First-principles data

compound; symmetry; case; method; result
intermetallic Ti2CrPt; Fm-3m, No. 225; -; DFT-PBEsol; formation energy -0.53 eV/atom
GeV2S7; P-3m1, No. 164; -; r²SCAN+rVV10; volume 18.2 Å³/atom
tantalum tungsten oxide TaWO4; Pmn21, No. 31; -; r²SCAN+U; "largest atomic moment 1.32 μB; magnetisation 0.08 T; size of the spin polarisation at Fermi level 32 %; lead of parallel spins over the best other order -32.1 meV per magnetic atom"
barium bismuth tin fluoride BaBiSnF7; P212121, No. 19; -; DFT-r2SCAN; formation energy -3.05 eV/atom
BaSc2Se4; P2/m; -; diffusion Monte Carlo on cohesion (with LDA's fixed nodes); cohesive energy by diffusion Monte Carlo 4.96 eV per atom
Y2ZnNiSe5; Cm; no spin; r²SCAN+rVV10; calculated band gap 0.00 eV
InBe2Si2N5; P63mc, No. 186; -; DFT-r2SCAN; "density 4.48 g/cm³; energy above competing phases 363 meV/atom; cohesive energy 5.10 eV/atom"
strontium zirconium vanadium nitride SrZr2VN5; Pnma, No. 62; -; PET-MAD, harmonic, on a structure that the potential relaxed and DFT didn't; "lowest optical phonon at Γ (negative if imaginary) by a learned potential 61 cm⁻¹; highest phonon at Γ without the LO shift by a learned potential 876 cm⁻¹; lowest phonon among the waves that double the cell (negative if imaginary) by a learned potential 42 cm⁻¹; most imaginary phonon (negative, or 0 if there is none) by a learned potential 0 cm⁻¹; top of the phonon spectrum by a learned potential 899 cm⁻¹; mean phonon frequency by a learned potential 367 cm⁻¹"